- Ni$_2$In$_3$(0001) [P$\bar{3}$m1]/WS$_2$(0001) [P6$_3$/mmc] stack: r2SCAN+rVV10 shortest distance across 2.86 Å, interface dipole -0.22 eV
- P63/mmc Be(0001) on Ima2 Sr2In2O5(100): r2SCAN+rVV10 shortest distance across 1.56 Å